Q: What does r2SCAN+rVV10 give for the reaction Si-H* + HfCp(NMe2)3 → Si-Hf(C5H5)(NMe2)2* + HNMe2 (ligand exchange on a hydrogen-ended surface) on Si(100)-(2×1)-H with singly H-terminated dimer atoms (1.18 nm² surface cell)?
A: The zero-point correction to E_a from the adsorbed state is -0.03 eV, the zero-point vibrational contribution to the energy of the activated complex, relative to the separated reactants is -0.02 eV, the change in zero-point energy on adsorption, before reaction is 0.01 eV and the zero-point vibrational energy (ZPVE) correction to the reaction energy between separated reactants and separated products is 0.11 eV.

Task: estimate the r2SCAN-D4//ωB97X-D3(BJ) result for the loss of NH2 from SnH2(NH2) to give SnH2 in the gas phase (remark: not checked against measurements).
Answer: D_0 2.14 eV

Q: What does rev-vdW-DF2 give for the band of the bend of SiH bonded to two Ge and Si (2 modes per cell) at the reacting site after the step SiH2Cl2(g) → SiHCl2* + H* (at the two atoms of one dimer (bare Si and bare Si)) on clean Si0.5Ge0.5(001)-2×1 (cell area 2.5 nm²) (remark: not checked against measurements; the product may have lower forms)?
A: The IR intensity per cell with the field normal to the surface is 0.6 km/mol.

Task: estimate the RPBE on rescaled r2SCAN geometries result for a free-standing 0.77 nm thick (100) film of NiSi in Pnma (12 atomic layers, both faces Si-terminated and cut 0.87 Å above the next Ni layer, with 5.4 F atoms/nm² adsorbed in an ordered layer on the top face, 300 K, current along [010]) (remark: not checked against measurements).
Answer: width-normalised ballistic conductance for a chemical potential shift of -0.2 eV 6.88 G₀/nm, width-normalised ballistic conductance for a chemical potential shift of -0.1 eV 6.38 G₀/nm, width-normalised ballistic conductance for a chemical potential shift of +0.1 eV 5.31 G₀/nm and width-normalised ballistic conductance for a chemical potential shift of +0.2 eV 4.92 G₀/nm

Task: estimate the TASK on r2SCAN geometries result for Si3Ge:Ga (P-4m2, 4.17% of Si sites, [Ga] = 1.5×10²¹ cm⁻³) (ordered alloy, periodic array of neutral dopants, site beside 2 Si and 2 Ge, at the undoped r2SCAN lattice, site symmetry mm2, no spin-orbit coupling) (remark: not checked against measurements; another form is close in energy, and other methods may prefer it).
Answer: impurity scattering potential for holes (rms matrix element times cell volume) at q = 0.81 Å⁻¹ and 0.34 eV from the valence band edge 110 eV Å³

Task: estimate the ωB97M-V//ωB97X-D3(BJ) result for gaseous FeOCl (name: chlorooxoiron) (remark: a ground state's spin is unsure).
Answer: anion relaxation energy (E_relaxed − E_neutral geometry) -0.07 eV

Q: What does binary-encounter-Bethe (BEB) theory on Hartree-Fock orbitals with an ωB97M-V threshold give for gaseous OsO2Cl (name: chlorodioxoosmium) (remark: not checked against measurements; Hartree-Fock's electronic state may differ from DFT's)?
A: The total EI cross section (12 eV) is 0.0953 Å², the total EI cross section (15 eV) is 0.631 Å², the total EI cross section (20 eV) is 2.42 Å², the total EI cross section (30 eV) is 5.45 Å², the total EI cross section (50 eV) is 8.25 Å² and the total EI cross section (70 eV) is 9.12 Å².

Q: What does r2SCAN+rVV10 give for a single adatom of Mo on a one-layer-thick MoSe2 sheet (unreacted with the surface) (remark: this method missed its lab check)?
A: The −E_ads, relative to the free atom (positive for stable adsorption) is 0.97 eV.

Task: estimate the rev-vdW-DF2//r2SCAN+rVV10 result for the reaction MoCl5 → MoCl4* + Cl* at a full inhibitor layer of trichloro(propyl)silane (bound by Si(nPr)Cl3 → SiC3H7* + 3 Cl*; 2.0 per nm²), less one molecule per cell, on bare Mo(110) (1.54 nm² cell) (remark: not checked against measurements; an unconfirmed saddle; the inhibitors move aside, over an unknown barrier; the reference layer relaxed to a lower form).
Answer: apparent barrier (transition state vs. separated reactants) -4.71 eV

Task: estimate the PBEsol result for substitutional Cu on the Rh site at the 1/2⟨110⟩ edge dislocation in cubic rhodium in Fm-3m, No. 225 (Burgers vector b = 1/2⟨110⟩, ξ = ⟨112⟩, glide on (111), linear defect density of 1 per 9.3 Å) (remark: the same calculation in r2SCAN missed its lab check in other metals).
Answer: binding energy to the dislocation (positive = attractive) 0.38 eV

Task: estimate the r2SCAN-D4/SMD//B3LYP-D4 with no outer waters and a literature proton hydration energy result for the aqueous equilibrium [CoF3(H2O)3] ⇌ [CoF3(OH)(H2O)2]⁻ + H⁺ (remark: the same calculation in ωB97M-V/SMD missed its lab check; the method's mean absolute error on like measurements is 4.0 log units; a species may have a lower form).
Answer: acidity constant pK_a at 25 °C 6.7

Task: estimate the PBEsol result for GaN (wurtzite), Gd content 8.33% of cation sites (biaxially strained (+1%) (0001) film, single Ga44Gd4N48 SQS, coherent polarization reversal through the layered hexagonal phase).
Answer: half of the polarisation reversal 2P_s along the c-axis 122.8 μC cm⁻²

Task: estimate the ωB97M-V//ωB97X-D3(BJ) result for gas-phase bond cleavage in ZrFCl⁻ yielding ZrCl + F⁻ (remark: not checked against measurements; a ground state's spin is unsure).
Answer: E_diss at 0 K 4.84 eV

Q: What does HSE06 give for a Ge dangling bond (backed by three Ge) with added H near the interface of nitrided GeO2 on Ge(001) (Ge side of interface 2, d = 0.9 Å) (remark: one site in one model; a lower structure may be missing; not checked against measurements)?
A: The energy change on passivation, with atoms exchanged with H2 molecules and the Fermi level at the centre of the germanium band gap (negative if energy is released) is -0.35 eV.

Task: estimate the HSE06 result for a F_O-F_O pair in cubic yttrium oxide (most favourable atomic arrangement for each defect charge) (remark: the supercell may bias an open shell's anisotropy; not checked against measurements).
Answer: lowest principal value of the elastic dipole tensor for q = -1, E_F = E_VBM (positive = expansive) 8.0 eV, intermediate principal value of the elastic dipole tensor (positive = expansive) for charge state -1, Fermi level at the VBM 9.9 eV and largest principal value of the elastic dipole tensor in charge state -1 with the Fermi level at the VBM (positive for lattice expansion) 11.3 eV

Q: What does PBEsol give for the band of the antisymmetric Si-N stretch of N bonded to Hf and two Si (mixed with the Hf-N stretch of N bonded to Hf and two Si; one mode per cell) at the reacting site after the step Hf(NEtMe)4 → Hf(NEtMe)3* + NEtMe* on clean (0001) surface of the β polymorph of Si3N4 (cell area 1.5 nm²) (remark: not checked against measurements; the product may have lower forms; rough, from few k-points)?
A: The infrared intensity per cell, sum of the two in-plane polarizations is 380 km/mol.

Q: What does r2SCAN+rVV10 give for a full inhibitor layer of trimethoxy(propyl)silane (bound by Si(nPr)(OMe)3 + H* → SiC5H13O2* + CH4O) on a-WO3 surface (4.1 OH nm⁻²) representing the native oxide of tungsten (in-plane cell area 1.46 nm², areal density of 2.0 molecules/nm²) (remark: one patch of a glass that a learned potential made)?
A: The diameter of the largest hole left once the weakest-bound molecule is removed is 4.7 Å, the vdW surface coverage fraction is 0.86, the D_max of the openings in the layer is 1.9 Å and the mean molecular height above the surface, measured to the topmost atom is 4.8 Å.

Task: estimate the rev-vdW-DF2 result for Ta in place of one Si atom 3.1 Å below the Si-terminated C54-TiSi2(111) surface (axes a < b < c) (remark: the clean surface is partly reconstructed).
Answer: vertical offset of Ta above the highest atoms of the clean substrate -2.99 Å, off-center displacement of Ta 0.19 Å, distance between Ta and the closest Si atom 2.66 Å, distance between Ta and the closest Ti atom 2.68 Å, q_Bader(Ta) 0.38 e and maximum displacement of the host atoms 0.27 Å

Q: What does ωB97M-V//ωB97X-D3(BJ) give for the gas-phase dissociation ZnEt2(PMe3) → ZnEt(PMe3) + C2H5 (remark: not checked against measurements)?
A: The D_0 is 2.87 eV.

Q: What does PBEsol on HSE06 geometries give for W_Hf in baddeleyite-type hafnium oxide (charge -1, spin 3/2, about C1 symmetry, nucleus: Hf with 7 O at 2.04 to 2.24 Å, 3.15 Å from the atom with the most spin) (remark: hardly checked against measurements for such a metal; the isotropic part lacks core polarization)?
A: The A_iso(¹⁷⁷Hf) is 9.61 MHz and the ¹⁷⁷Hf anisotropic hyperfine parameter b (A∥ = a + 2b) is 0.24 MHz.

Task: estimate the r²SCAN result for cubic gallium arsenide in F-43m, No. 216 ((110)[1-10] shear loading, all other σ_ij = 0).
Answer: minimum phonon frequency over q-points commensurate with a small supercell at a shear strain of 31.5% (excluding acoustic modes at Γ, imaginary given as negative) 1.71 THz

Q: What does PBE0-D3(BJ)//ωB97X-D3(BJ) give for the homogeneous gas-phase silylation step VOCl3 + Si2H6 → VO(SiH3)Cl2 + SiH3Cl (remark: not checked against measurements)?
A: The Δ‡H at 298 K (singlet PES, referenced to separated reactants) is 132.2 kJ mol⁻¹.

Task: estimate the PBEsol result for monoclinic (P21/c) ZrO2 with Sm on 18.8% of the cation sites and compensating vacancies on 4.69% of the O sites (stress-free, one quasi-random Zr26Sm6O61 cell) (remark: not checked against measurements).
Answer: ε_∞ (mean) 5.08

Task: estimate the ωB97M-V//PBE0-D3(BJ) in PySCF result for the gas-phase reaction Al(EtCp)(CH3)2 → Al(EtCp) + C2H6 (remark: not checked against measurements).
Answer: enthalpy of reaction at 298 K 51.7 kJ mol⁻¹